DFT results

## tetragonal NaPoSe2 (I4_1/amd, No. 141), (1 0 1) slab, 10.7 Å slab
r2SCAN+SOC results
remark: doubtful
work function: 4.07 eV

## Ti-Al compound Ti2Al3, slab cut parallel to the (100) plane, t_film ≈ 8 Å, surface ∥ parent {110}_cubic, outermost Al → Si
DFT (LDA) results
work function: 3.81 eV

## scandium palladium silicide (Sc2PdSi2), slab cut parallel to the (100) plane, film thickness ~13 Å, plane indexed on the ordered lattice, Lu replacing the outermost Sc atoms
DFT-r2SCAN results
work function: 3.41 eV

## cubic aluminum (Al) (P4_132, No. 213), (0 0 1) slab, 8.7 Å slab
DFT (LDA) results
work function: 4.25 eV
experimental value: Al (fcc, Fm-3m): work function 4.41 eV ((001) face)

## orthorhombic scandium selenide (ScSe5) (Cmcm, No. 63), 2D sheet, 1L
rVV10 results
remark: doubtful
work function: 5.71 eV

## triclinic Ta-W compound TaW (P-1, No. 2), (1 0 0) slab, 10.5 Å slab
DFT-HSE06 results
work function: 3.90 eV

## rhombohedral palladium gold bismuth antimonide (Pd3AuBi6Sb2) (R-3, No. 148), (0001) slab, 11.9 Å slab
DFT-HSE06 results
work function: 4.22 eV

## orthorhombic strontium gold silver germanide (SrAu2AgGe) (Imm2, No. 44), (0 1 0) slab, 9.0 Å slab
DFT-PBEsol results
work function: 3.68 eV

## rhombohedral Fe-Ga compound Fe3Ga2 (R-3m, No. 166), (10-11) slab, 13.5 Å slab
BLYP results
work function: 3.79 eV

## HfZr2TiN4 (P-6m2), (11-20) surface, 7.7 Å film
HISS results
work function: 3.86 eV

## Fe6PdNi5 (Cmmm), (010) surface, 10.6 Å film
DFT-HSE06 results
remark: doubtful: the run may have ended in a false, metastable or unconverged electronic or spin state
work function: 4.15 eV

## niobium molybdenum selenide (NbMo2Se6), neutral Nb antisite on the Mo site (site 2 of 2) in a sheet, supercell size: 27 atoms
BEEF-vdW results
remark: doubtful
work function: 5.68 eV

## hexagonal Co-Ni compound Co5Ni (P-62m, No. 189), (10-10) slab, 3.7 Å slab
DFT-HSE06 results
remark: doubtful: the run may have ended in a false, metastable or unconverged electronic or spin state
work function: 4.04 eV

## monoclinic Pd-Au-Ag compound Pd2Au8Ag (C2/m, No. 12), (1 0 0) slab, 14.0 Å slab
optB88-vdW results
work function: 4.98 eV

## Mg-Mn-Au compound MgMnAu2, slab cut parallel to the (110) plane, thickness ≈ 9 Å, Cd substituted for the outermost Mg
DFT-r2SCAN results
work function: 4.46 eV

## Ti2In2N (R-3m), (11-20) surface, 10.9 Å film
AM05 results
work function: 3.35 eV

## orthorhombic Zr-Ir compound ZrIr (Cmcm, No. 63), (0 0 1) slab, 6.5 Å slab
DFT-PBEsol results
work function: 4.31 eV

## tetragonal ordered Hf0.5Ti1.5P (I4mm, No. 107), (1 0 0) slab, 7.2 Å slab
r2SCAN+SOC results
work function: 3.77 eV

## tetragonal Sr-La-In compound SrLa5In4 (P4/mmm, No. 123), (1 1 0) slab, 8.3 Å slab
DFT-r2SCAN results
work function: 3.03 eV

## tetragonal Ba-Ca-Mg compound BaCa2Mg (P4/mmm, No. 123), (1 1 0) slab, 8.3 Å slab
WC results
work function: 2.52 eV

## rhombohedral Mn-Pt-Sn compound MnPt2Sn4 (R-3m, No. 166), (10-11) slab, 11.1 Å slab
DFT (LDA) results
work function: 4.34 eV

## tetragonal Sc-Zn-In compound Sc3Zn2In (P4/mmm, No. 123), (1 1 0) slab, 11.7 Å slab
DFT-r2SCAN results
work function: 3.96 eV

## orthorhombic lanthanum bismuth telluride (La3Bi2Te) (Immm, No. 71), (0 0 1) slab, 13.8 Å slab
DFT-PBEsol results
work function: 3.48 eV

## hexagonal Y-Zn-Ga compound YZn2Ga (P6_3/mmc, No. 194), (10-10) slab, 11.1 Å slab
DFT-PBEsol results
work function: 3.20 eV